At the rev-vdW-DF2 with HSE06 band edges level, P on the O site in MgO2Zn in #26 (an ordered alloy, on the 2a site with 2 Mg + 2 Zn neighbours at a mean 1.98 Å, with the pure elements as reservoirs) (remark: not checked against measurements) shows a formation energy with the Fermi level at midgap of 6.21 eV and a favoured charge state with the Fermi energy at the middle of the band gap of 1 e.
According to rev-vdW-DF2 with HSE06 band edges, C on Se's site in MgZn3Se4 in P-43m (an ordered alloy, with the pure elements as reservoirs) (remark: not checked against measurements) has a formation energy with the Fermi level at midgap of 5.16 eV and a favoured charge state with the Fermi energy at the middle of the band gap of -1 e.
According to HSE06, B on the In site in Al3As4In in #215 (an ordered alloy, with the pure elements as reservoirs) (remark: not checked against measurements) has a formation energy with the Fermi level at midgap of 1.68 eV, a favoured charge state with the Fermi energy at the middle of the band gap of 0.00 e and an E_form at the VBM (q = 0) of 1.68 eV.
According to r²SCAN+rVV10 with HSE06 band edges, an interstitial Mn atom in 2H-molybdenum diselenide (with the pure elements as reservoirs) (remark: a lower state may be missing; not checked against measurements) has a formation energy with the Fermi level at midgap of 1.13 eV and a favoured charge state with the Fermi energy at the middle of the band gap of 2 e.
According to r²SCAN+rVV10 with HSE06 band edges, an interstitial Ru atom in MgSe2Zn in #115 (an ordered alloy, with the pure elements as reservoirs) (remark: a lower state may be missing; not checked against measurements) has a formation energy with the Fermi level at midgap of 3.25 eV and a favoured charge state with the Fermi energy at the middle of the band gap of 1 e.
At the HSE06 level, an interstitial Ru atom in BiSbTe3 in #10 (an ordered alloy, with the pure elements as reservoirs) (remark: an unsure finite-size correction; a lower state may be missing; a hybrid suits this metal reservoir poorly; not checked against measurements) shows a formation energy with the Fermi level at midgap of 1.03 eV, a favoured charge state with the Fermi energy at the middle of the band gap of 2 e, an E_form at the VBM (q = +2) of 0.40 eV, an E_form at the VBM (q = +1) of 0.79 eV, an E_form at the VBM (q = 0) of 1.25 eV and an E_form at the VBM (q = -2) of 2.24 eV.
At the HSE06 level, O on S's site in Ge4SeS3 in P-1 (an ordered alloy, on the 2i site with 3 Ge neighbours at a mean 2.43 Å, with the pure elements as reservoirs) (remark: not checked against measurements) shows a formation energy with the Fermi level at midgap of -1.15 eV, a favoured charge state with the Fermi energy at the middle of the band gap of 0.00 e, an E_form at the VBM (q = 0) of -1.15 eV and an E_form at the VBM (q = -2) of 1.92 eV.
According to HSE06, Si on the Zn site in cubic zinc sulfide (with the pure elements as reservoirs) (remark: not checked against measurements) has a formation energy with the Fermi level at midgap of 2.10 eV, a favoured charge state with the Fermi energy at the middle of the band gap of 2 e, an E_form at the VBM (q = +2) of -1.28 eV and an E_form at the VBM (q = 0) of 3.50 eV.
At the r²SCAN with HSE06 band edges level, Gd on the In site in Al3InP4 in #215 (an ordered alloy, with the pure elements as reservoirs) (remark: the guest's 4f shell is frozen; not checked against measurements) shows a formation energy with the Fermi level at midgap of -0.72 eV and a favoured charge state with the Fermi energy at the middle of the band gap of 0.00 e.
According to rev-vdW-DF2 with HSE06 band edges, Pt on Mg's site in MgZn7Se8 in F-43m (an ordered alloy, with the pure elements as reservoirs) (remark: not checked against measurements) has a formation energy with the Fermi level at midgap of 4.03 eV and a favoured charge state with the Fermi energy at the middle of the band gap of 0.00 e.
According to HSE06, interstitial Au in HfZrO4 in Cmmm (with the pure elements as reservoirs) (remark: a lower state may be missing; not checked against measurements) has a formation energy with the Fermi level at midgap of 4.86 eV, a favoured charge state with the Fermi energy at the middle of the band gap of 1 e, an E_form at the VBM (q = +3) of -1.49 eV, an E_form at the VBM (q = +1) of 2.18 eV and an E_form at the VBM (q = -1) of 9.86 eV.
According to rev-vdW-DF2 with HSE06 band edges, Ta on the Al site in magnesium aluminate spinel (with the pure elements as reservoirs) (remark: not checked against measurements) has a formation energy with the Fermi level at midgap of 2.62 eV and a favoured charge state with the Fermi energy at the middle of the band gap of 2 e.
At the rev-vdW-DF2 with HSE06 band edges level, an interstitial Au atom in argutite (germanium dioxide) (with the pure elements as reservoirs) (remark: a lower state may be missing; not checked against measurements) shows a formation energy with the Fermi level at midgap of 8.00 eV and a favoured charge state with the Fermi energy at the middle of the band gap of 1 e.
According to rev-vdW-DF2 with HSE06 band edges, Zr on the In site in AlInP2 in #115 (with the pure elements as reservoirs) (remark: not checked against measurements) has a formation energy with the Fermi level at midgap of -0.14 eV and a favoured charge state with the Fermi energy at the middle of the band gap of 1 e.
At the rev-vdW-DF2 with HSE06 band edges level, Br on the O site in ferroelectric lithium niobate (with the pure elements as reservoirs) (remark: not checked against measurements) shows a formation energy with the Fermi level at midgap of 3.52 eV and a favoured charge state with the Fermi energy at the middle of the band gap of 1 e.
At the HSE06 level, Ca on the Bi site in rhombohedral bismuth selenide in #166 (with the pure elements as reservoirs) (remark: not checked against measurements) shows a formation energy with the Fermi level at midgap of -3.12 eV, a favoured charge state with the Fermi energy at the middle of the band gap of -1 e and an E_form at the VBM (q = -1) of -2.71 eV.